First-principles data

amorphous La2Si2O7, reaction Si-O + H2 → Si-H + H-O of one molecule with one Si-O bond, at one 1.63 Å bond picked for a low transition state, with the attacked Si bonded to 4 O, and the leaving O to 1 Si and 2 La at angles of 99° and 124° to the bond by rev-vdW-DF2 on r2SCAN+rVV10 geometries (remark: barely checked against measurements; a learned potential made the glass; other bonds change too; probably about 0.2 eV too low, to judge by coupled cluster on molecules; the search is unsure in glasses with a metal; the highest of 2 saddles; includes the molecule's move from another atom, where it may react more easily; a higher saddle may lie on the way) -> activation barrier (from the molecule's lowest state beside the bond) 0.76 eV
the reaction Ni(CH2CHCH2)2* → Ni(CH2CHCH2)* + CH2CHCH2* on Al/Ni-terminated NiAl(110) precovered with 10.7 H per nm², 0.94 nm² cell by r2SCAN+rVV10//rev-vdW-DF2 (remark: the same calculation in rev-vdW-DF2 missed its lab check on clean surfaces' barriers; the layer rearranges into a higher form than its reference, and a lower one may exist) -> activation barrier from the adsorbed reactant 0.08 eV, energy of the transition state relative to the gas-phase reactant -0.70 eV, energy of the transition state less that on the clean surface, both relative to the gas 0.17 eV
amorphous mixed oxide of indium, gallium and zinc in the atomic proportions 1:1:2, O atom (bonded to 2 Ga and 1 Zn; 3.75 Å from the defect) at an O vacancy holding one H (charge +1; as H on metal; the missing O was bonded to 1 In and 2 Zn; nearest metals Zn at 1.9 Å, Zn at 1.9 Å, In at 2.8 Å, Ga at 3.2 Å and Ga at 3.4 Å) by r2SCAN (remark: not checked against measurements; a learned potential made the glass; without the cell's charged background, about 0.2 eV higher per unit of positive charge; with the core hole its sign may differ) -> initial-state O 1s binding-energy shift (relative to its element's mean in the defect-free film) 0.15 eV, initial-state O 1s binding-energy shift (relative to the same atom without the defect) -0.08 eV
cubic BAs (boron monoarsenide) (F-43m), in uniaxial strain normal to (100), lateral lattice held by r2SCAN -> volume change (at 1.2% tensile strain) 1.2 %, volume change (at 3% tensile strain) 3.0 %, volume change (at 6% tensile strain) 6.0 %, volume change (at 9% tensile strain) 9.0 %, volume change (at 12% tensile strain) 12.0 %, volume change (at 15% tensile strain) 15.0 %